| crystal | case | functional | remark | result |
|---|---|---|---|---|
| a shorted capacitor of polar (Pca21) ZrO2 (001) between Ti-ended TiN(111) electrodes | 8 cation planes thick, rock-salt TiN strained to fit the film, abrupt single-domain model, polarization counted from cubic fluorite, with 1/2 O removed for each outermost cation at its top interface, polarized toward the top interface, at the interface that the polarization points toward | r2SCAN+rVV10 | not checked against measurements; the film reconstructed here | areal density of contacts between oxygen in the film and titanium in the electrode 11.3 per nm²; shortest O(film)–Ti(electrode) distance 2.06 Å; mean contact distance between the film's oxygen and the electrode's titanium atoms 2.17 Å; areal density of contacts between zirconium in the film and titanium in the electrode 27.5 per nm²; shortest Zr(film)–Ti(electrode) distance 2.86 Å; mean contact distance between the film's zirconium and the electrode's titanium atoms 3.28 Å |
| ferroelectric Pca2_1 Hf0.5Zr0.5O2(001) film sandwiched between Ti-terminated TiN(111) electrodes under short-circuit conditions | 8 cation planes thick, ordered alloy, rock-salt TiN strained to fit the film, abrupt single-domain model, polarization counted from cubic fluorite, with Sc in place of all the outermost cations and 1/2 O removed for each outermost cation at its top interface, polarized toward the top interface, at the interface that the polarization points toward | r2SCAN+rVV10 | not checked against measurements; the film became distorted at an interface; the film reconstructed here | areal density of contacts between oxygen in the film and titanium in the electrode 11.4 per nm²; shortest O(film)–Ti(electrode) distance 2.07 Å; mean contact distance between the film's oxygen and the electrode's titanium atoms 2.14 Å; areal density of contacts between scandium in the film and titanium in the electrode 26.5 per nm²; shortest Sc(film)–Ti(electrode) distance 2.95 Å; mean contact distance between the film's scandium and the electrode's titanium atoms 3.37 Å |
| ferroelectric Pca2_1 HfO2(001) film sandwiched between Ti-terminated TiN(111) electrodes under short-circuit conditions | 8 cation planes thick, rock-salt TiN strained to fit the film, abrupt single-domain model, polarization counted from cubic fluorite, with 1/2 O added for each outermost cation at its top interface, polarized away from the top interface, at the interface that the polarization points toward | r2SCAN+rVV10 | not checked against measurements | areal density of contacts between oxygen in the film and titanium in the electrode 12.7 per nm²; shortest O(film)–Ti(electrode) distance 1.97 Å; mean contact distance between the film's oxygen and the electrode's titanium atoms 2.12 Å; areal density of contacts between hafnium in the film and titanium in the electrode 28.0 per nm²; shortest Hf(film)–Ti(electrode) distance 2.84 Å; mean contact distance between the film's hafnium and the electrode's titanium atoms 3.29 Å |